{"compound": "tetragonal GeHf2", "space_group": "I4/mcm", "system": "Na-for-Hf substitution (Na(Hf)), 1 in every 16 substituted", "method": "r²SCAN", "density of electronic states g(E) within roughly 0.4 eV on either side of the Fermi level [states/eV per atom]": 0.549}
{"compound": "IrO3Sr2", "system": "(100) slab, slab thickness of about 7 Å, indexed in the ordered cell, Ir atoms nearest the surface replaced with Cu", "method": "r²SCAN", "density of electronic states g(E) within roughly 0.2 eV on either side of the Fermi level [states/eV per atom]": 0.251}
{"compound": "monoclinic C3La2Mo2", "space_group": "C2/m", "method": "r²SCAN", "theoretical band gap [eV]": 0.00}
{"compound": "hexagonal GaHf2N(10-10) surface", "space_group": "P63/mmc", "system": "film thickness 8.3 Å", "method": "GGA-PBEsol", "surface energy γ [J m⁻²]": 2.48}
{"compound": "cubic CaMgYZn(110) surface", "space_group": "F-43m", "system": "film thickness 10.4 Å", "method": "HSE", "theoretical band gap [eV]": 0.00}
{"compound": "trigonal CaLa2Te3", "space_group": "P-3m1", "system": "neutral La self-interstitial (La(i)), 24-site supercell, all Δμ = 0 relative to the elemental phases", "method": "WC", "remark": "doubtful: it includes the strain energy of another functional's geometry", "ΔEf [eV]": 2.75}
{"compound": "KAuTe2", "space_group": "P4/mbm", "system": "(100) surface, 12.1 Å film", "method": "HSE", "CBM depth below vacuum [eV]": 4.14}
{"compound": "monoclinic Al4As2InSb3(010) surface", "space_group": "Cm", "system": "film thickness 4.3 Å", "method": "r²SCAN", "CBM depth below vacuum [eV]": 3.60}
{"compound": "tetragonal CsFI", "space_group": "I4/mmm", "method": "GGA-PBEsol", "average volume per atom [A^3/atom]": 33.2}
{"compound": "hexagonal CuIn6Sb2(10-10) surface", "space_group": "P-62m", "system": "film thickness 6.8 Å", "method": "LDA", "remark": "doubtful: it includes the strain energy of another functional's geometry", "surface energy γ [J m⁻²]": 0.50}
{"compound": "orthorhombic NbPRu(001) surface", "space_group": "Pnma", "system": "film thickness 10.7 Å", "method": "PET-OMat-S (machine-learned potential)", "surface energy γ [J m⁻²]": 2.40}
{"compound": "Sn2PbTeO4Br2", "space_group": "Amm2", "method": "HSE", "theoretical band gap [eV]": 2.14}
{"compound": "rhombohedral In2S", "space_group": "R-3m", "system": "neutral In self-interstitial (In(i)), 24-atom supercell", "method": "GGA-PBEsol", "density of electronic states g(E) within roughly 0.4 eV on either side of the Fermi level [states/eV per atom]": 0.319}
{"compound": "tetragonal Ga2LaPdPt(100) surface", "space_group": "P4/nmm", "system": "film thickness 6.5 Å", "method": "mBEEF", "density of electronic states g(E) within roughly 0.2 eV on either side of the Fermi level [states/eV per atom]": 0.538}
{"compound": "rhombohedral AsScTeY(11-20) surface", "space_group": "R3m", "system": "film thickness 4.0 Å", "method": "LDA", "work function φ [eV]": 4.20}
{"compound": "Mg2Ru2Sn", "system": "(100) slab, approximately 10 Å thick, indexed in the unit cell of the ordered structure", "method": "LDA", "density of electronic states g(E) within roughly 0.2 eV on either side of the Fermi level [states/eV per atom]": 1.022}
{"compound": "tetragonal Be2P2Sr(101) surface", "space_group": "I4/mmm", "system": "film thickness 10.5 Å", "method": "LDA", "valence band maximum below the vacuum level [eV]": 4.99}
{"compound": "Ti2Au2AlTl", "space_group": "P-4m2", "method": "RPA@r²SCAN", "enthalpy of mixing ΔH_mix from the F-43m end members TiAuAl and TiAuTl [meV/atom]": -0.799}
{"compound": "monoclinic CuLi5O4(100) surface", "space_group": "C2/m", "system": "film thickness 8.9 Å", "method": "TPSS", "CBM depth below vacuum [eV]": 4.43}
{"compound": "NbMo3", "space_group": "Fm-3m", "system": "Mn substituting for Mo (next to 8 Mo), 4.17% Mn", "method": "GGA-PBEsol", "density of electronic states g(E) within roughly 0.4 eV on either side of the Fermi level [states/eV per atom]": 0.554}
{"compound": "orthorhombic CuSbSe(010) surface", "space_group": "Pnma", "system": "film thickness 6.1 Å", "method": "r²SCAN", "theoretical band gap [eV]": 0.64}
{"compound": "cubic MnNbRuTi(110) surface", "space_group": "F-43m", "system": "film thickness 8.6 Å", "method": "r²SCAN+rVV10", "remark": "doubtful: a missing or small moment may come from starting with too little spin, or none", "density of electronic states g(E) within roughly 0.2 eV on either side of the Fermi level [states/eV per atom]": 0.697}
{"compound": "SnTa", "system": "(001) slab, slab thickness of about 11 Å", "method": "GGA-PBEsol", "lattice parameter a [Å]": 5.387, "lattice parameter b [Å]": 5.387, "avg. NN distance rNN [Å]": 2.746, "z_max − z_min of the atomic positions [Å]": 9.417}
{"compound": "monoclinic Al4CaMg8", "space_group": "C2/m", "system": "neutral Mg-on-Al antisite defect (Mg(Al)), 26-site supercell, all Δμ = 0 relative to the elemental phases", "method": "GGA-PBEsol", "ΔEf [eV]": 0.22}
{"compound": "monoclinic Ag5Au3CuSn2", "space_group": "Cm", "method": "PET-OMat-S (machine-learned potential)", "θD from elastic constants [K]": 131.8}
{"compound": "orthorhombic Ga2Sc5Si", "space_group": "Fmmm", "system": "neutral Ga-on-Sc antisite defect (Ga(Sc)) (14-fold site), 32-site supercell, all Δμ = 0 relative to the elemental phases", "method": "r²SCAN", "ΔEf [eV]": 0.17}
{"compound": "monoclinic AuCu3V2", "space_group": "Pm", "method": "GGA-PBEsol", "density of electronic states g(E) within roughly 0.4 eV on either side of the Fermi level [states/eV per atom]": 0.915}
{"compound": "cubic HfInMn4", "space_group": "F-43m", "method": "GGA-PBEsol", "lattice parameter a [Å]": 6.848}
{"compound": "rhombohedral GeN8Si3Sn2", "space_group": "R3m", "system": "neutral Sn vacancy defect (Vac(Sn)) (4-fold site), 28-site supercell, all Δμ = 0 relative to the elemental phases", "method": "GAM", "remark": "doubtful: it includes the strain energy of another functional's geometry", "ΔEf [eV]": 5.61}
{"compound": "monoclinic Hg3S5Zn2", "space_group": "Cm", "method": "GGA-PBEsol", "average volume per atom [A^3/atom]": 22.7}
{"compound": "cubic Bi4O12Si3", "space_group": "I-43d", "system": "B-for-Si substitution (B(Si)), 1 in every 6 substituted", "method": "GGA-PBEsol", "net spin magnetization integrated over the cell [μ_B]": 0.991, "largest on-site spin moment [μ_B]": 0.102}
{"compound": "monoclinic C7HfNb2Ta4", "space_group": "C2/m", "system": "neutral C vacancy defect (Vac(C)) (next to 2 Hf, 1 Nb and 3 Ta), 28-atom supercell", "method": "HSE", "density of electronic states g(E) within roughly 0.4 eV on either side of the Fermi level [states/eV per atom]": 0.274}